compound; space group; system; experimental value; theory; result
As2Te2Se; No. 14; temperature: 600, bands: hse06, carriers: electrons, doping: 19; -; AMSET without the carriers' screening of phonons (r2SCAN's bands fitted to HSE06's, with spin-orbit coupling); "electron mobility at 600 K (AMSET) 29 cm² V⁻¹ s⁻¹; second-best-axis μ_n at 600 K computed with AMSET 22 cm² V⁻¹ s⁻¹; ratio of POP to total scattering rate for electrons in the pristine crystal at T = 600 K 87 %; 1/τ_POP (electrons, pure crystal, 600 K) 65.7 per ps; μ_n from AMSET at 600 K and 10¹⁹ electrons/cm³ 22 cm² V⁻¹ s⁻¹; electrical conductivity σ calculated with AMSET for 10¹⁹ cm⁻³ electron doping at 600 K 35 S/cm"
Ca6Ta7N14; P-1; -; -; r²SCAN; bulk elastic modulus 195 GPa
Ga3O4; No. 10; -; -; r²SCAN; "D_calc 5.18 g/cm^3; E_coh 4.76 eV per atom"
TaNS; P213; -; -; HSE06; total magnetic moment per atom 0.00 μB per atom
mercury(II) iodide; No. 194; -; -; optB86b-vdW; total magnetic moment per atom 0.00 μB per atom
ScHf2N3; P63/mmc; -; -; r²SCAN; total magnetic moment per atom 0.00 μB per atom
BaCr2VO6; Cmcm; temperature: 300; -; Boltzmann equation in PET-OMat, on a structure that the potential relaxed and DFT didn't; "mean ratio of phonon linewidth to phonon frequency at room temperature from the Boltzmann equation with MLIP force constants 1.47 %; wave-like tunneling fraction of κ_L at room temperature from the Boltzmann transport equation with a machine learning potential 6.72 %; four-phonon scattering rate normalized to the total rate for heat-carrying phonons at room temperature (BTE with MLP force constants) 4.3 %; phonon mean free path at which the normalized cumulative κ_L reaches 0.5 (BTE with an MLFF, T = 300 K) 12.8 nm"
Ca2PtO4; No. 189; -; -; r²SCAN; formation energy -2.18 eV per atom
Sc3B3N; No. 12; -; -; PBEsol; mean atomic volume 11.2 A^3/atom
HgZn4Si5As10; No. 82; -; -; r2SCANh; static ε_r 12.8
Ag2SiS3; No. 36; -; Ag2SiS3 (monoclinic, P21/c): density = 4.3988 g/cm³ (calculated from X-ray cell); r²SCAN; "D_calc 4.42 g/cm^3; decomposition energy ΔE_d (compound minus competing phases) 12 meV/atom; E_coh 3.67 eV per atom"
BiMgZnAlTe2; P3m1; -; -; r2SCAN+rVV10; formation energy -0.48 eV per atom